Calculations on Co(Me-amd)2 adsorbed on Si-terminated CoSi2(111) precovered with 2.7 N(CH3)2 per nm² (1.49 nm² cell, Me-amd: N,N'-dimethylacetamidinate) with r2SCAN+rVV10//rev-vdW-DF2 (remark: the same calculation in rev-vdW-DF2 missed its lab check on clean surfaces; an adsorbed state may be short-lived; may be bound too weakly, as this method favours another spin) yield an adsorption energy ΔE_ads (exothermic negative) of -3.11 eV and a change in adsorption energy relative to the clean surface (positive = weaker binding) of 1.10 eV. With PBE0-D3(BJ)/SMD//B3LYP-D4, we obtain for the aqueous cleavage of the Si-O bond of Si(OH)3-OAs(OH)2 (a cluster model of arsenic-doped oxide) by H3PO4 with H3O⁺ (1 M pre-complexed etchant, +3 explicit H2O, associative route) (remark: this method missed its lab check; a structure keeps a stray imaginary mode) a ΔG_RC relative to isolated reactants (T = 25 °C) of 2.5 kJ/mol. With HSE06 ΔSCF on r2SCAN+rVV10 geometries, we obtain for an O atom (bonded to C and Hf, and to Zr of the surface) of intact adsorbed Hf(MeCp)2Me(OMe) on hydroxylated (-111) surface of monoclinic ZrO2 with 4.5 bridging OH groups per nm² (θ = 0.75 nm⁻²) (remark: not checked against measurements) a core-level O 1s binding-energy shift (relative to O bonded to C and Hf in gaseous Hf(MeCp)2Me(OMe)) of -0.59 eV. With RPBE on r2SCAN geometries, we obtain for an In dopant on a Si site in trimolybdenum silicide (Mo3Si) (space group No. 223) (remark: not checked against measurements) a dissolution energy of In with elemental bulk In and Si as reference states of 2.26 eV. Calculations on a Ta atom (bonded to H and 5 Cl) of intact adsorbed TaCl5 on TiN(111) with a complete O monolayer at the would-be N positions and 1/3 ML of H bound to O (θ = 1.08 nm⁻²) with RPBE ΔSCF on r2SCAN+rVV10 geometries (remark: its lab check passed, but had no case like this; an idealized termination; its calibration, in a metal, may not carry over; a bond of the surface opens; less sure for a transition metal in a compound) yield a Ta 4f7/2 core-level binding energy (CLBE, Fermi-level reference, aligned to one measured peak) of 25.01 eV. With RPBE//rev-vdW-DF2, we obtain for Rh(CH2CHCH2)3* + O* -> Rh(CH2CHCH2)2(CH2CHCH)* + OH* on Rh (111) (remark: a lower path, on which other bonds change too, may exist; the barrier may be far too high, as the path may not begin at the reactant's lowest pose) an E_a relative to separately adsorbed reactants of 0.73 eV. Calculations on a Ga dopant on a Mo site in molybdenum monocarbide (MoC) (space group No. 187) (Δμ_i ≤ 0 and vacancy E_f ≥ 0 as the only bounds on the rich limits, no limits from other compounds) with PBEsol on r2SCAN geometries (remark: not checked against measurements) yield a defect formation energy of dissolved Ga, Mo-rich chemical potentials, bulk Ga reference of 4.21 eV and a defect formation energy of dissolved Ga, C-rich chemical potentials, bulk Ga reference of 3.76 eV. With rev-vdW-DF2//r2SCAN+rVV10, we obtain for the etch step *GaBr + HBr(g) → *GaBr-Br + H (on 1 Sb), where Br is shared with Ga (HBr splitting its H-Br bond; once the site has reacted with 1 HBr) on GaSb(110) (clean surface) (simulation box with 1.58 nm² in-plane area) (remark: not checked against measurements; a barrierless path may exist; a higher saddle may lie on the way; the molecule first splits at other atoms; the saddle covers only a later part of the step) an activation energy relative to the start of the reaction path of 0.75 eV and a transition state energy E_TS referenced to the free reactants of -0.26 eV. Calculations on the gas-phase protolysis WOCl4 + PH3 → WO(PH2)Cl3 + HCl with transition-state theory with Eckart tunneling on PW6B95-D3(BJ)//ωB97X-D3(BJ) (remark: the same calculation in ωB97M-V missed its lab check on rates) yield a log10(k_∞/cm³ molecule⁻¹ s⁻¹) at 100 °C of -23.3, a log10(k_∞/cm³ molecule⁻¹ s⁻¹) at 200 °C of -21.3, a log10(k_∞/cm³ molecule⁻¹ s⁻¹) at 300 °C of -19.9 and a log10(k_∞/cm³ molecule⁻¹ s⁻¹) at 400 °C of -18.8. With r2SCAN+rVV10, we obtain for the band of the C-H stretch of CH3 bonded to N (the lower in wavenumber of 2 such; 2 modes per cell) at the reacting site before the step NMe2* → NMe* + CH3* (earlier: NMe2 is adsorbed alone) on bare Ru(0001) surface (computational cell 1.0 nm² in area) (remark: such values missed their lab check in r2SCAN+rVV10) a harmonic wavenumber of the lowest mode in the band of 2775 1/cm and a harmonic wave number of the uppermost mode in the band of 2808 1/cm. With RPBE on rescaled r2SCAN geometries, we obtain for one additional Br atom incorporated in an amorphous TiSi matrix (mean over sampled cells, zero-point vibrations neglected) (remark: not checked against measurements; a site's energy may be too low, if the glass itself settled; a most stable site has a host atom moved to another place, and a lower one may have been missed; a learned potential made the glass) a solution energy E_sol at the lowest-energy site (per atom, referenced to Br2 gas) of 0.79 eV. Calculations on a Pb dopant on a Mg site in magnesium oxide (MgO) (space group No. 225) (net spin moment: 1 μB for charge +1, 0 μB for charge 0) with HISS (remark: this method missed its lab check) yield a (+1/0) level relative to the valence band maximum of 3.72 eV and a (+1/0) level's depth below the conduction band minimum of 4.09 eV. With HSE06-D3(BJ)//r2SCAN+rVV10, we obtain for the etch step (*O)SiF3 + H2O(g) → *OH + SiF3(OH)(g) (H2O breaking the last Si-O back bond; once the site has reacted with 2 HF) on amorphous SiO2 slab carrying 4.1 F atoms per nm² of surface (four-coordinate Si site, Si-F = 1.56/1.57/1.57 Å and Si-O = 1.60 Å in the initial state, 1.60 Å bond dissociates, 1.45 nm² periodic cell) (remark: not checked against measurements; one patch of a glass that a learned potential made; one site of one small amorphous model; the surface is metastable, as it has a lower form) a binding energy of the reactant to the surface (negative if bound) of -0.56 eV, a ΣE(isolated products) − ΣE(isolated reactants) of 0.34 eV, a ΔE_rxn from isolated reactants to adsorbed products (before desorption) of -0.24 eV and a desorption energy of the gas-phase product of 0.58 eV. Calculations on the Si-O bond-breaking step in wet etching of SiO2 (modeled by the Si(OSiH3)(OH)2-OSiH3 cluster) by liquid water (associative reaction in pure water with 6 more waters included explicitly) with LC-ωPBE-D3(BJ)/SMD//B3LYP-D4 (remark: this method missed its lab check) yield a Gibbs free energy barrier at 25 °C (largest rise from the reactants or any preceding minimum) of 74.3 kJ/mol and a log10 of the Eyring rate constant per bond (s⁻¹) in pure water at 25 °C of -0.2. Calculations on a Ga atom (bonded to 5 O; to 4 O without the defect; 3.85 Å from the defect) at an O vacancy holding two H (charge 0; as two H on metals; the missing O was bonded to 2 Ga; nearest metals Ga at 1.7 Å, Ga at 1.9 Å, Ga at 2.6 Å, In at 3.4 Å and In at 3.5 Å) in amorphous In-Ga oxide (In:Ga = 1:2) with LAK on r2SCAN geometries (remark: such values missed their lab check; a learned potential made the glass; includes a lasting rearrangement of the glass) yield a ⁷¹Ga NMR quadrupolar coupling parameter C_Q of 16.7 MHz. With r2SCAN+rVV10, we obtain for the reaction Si-O + H2 → Si-H + H-O of one molecule with one Si-O bond in a-ZrSiO4 (at one 1.67 Å bond picked for a low product, with the attacked Si bonded to 4 O, and the leaving O to 1 Si and 2 Zr at angles of 98° and 105° to the bond, in the product) (remark: a learned potential made the glass) a d(Si–O) between the attacked and leaving atoms of 2.76 Å, a Si···H separation of the attacked centre and the guest molecule's attacking atom of 1.47 Å, a r(attacking H···transferred H) of 2.76 Å and a leaving O–transferred H separation of 0.98 Å.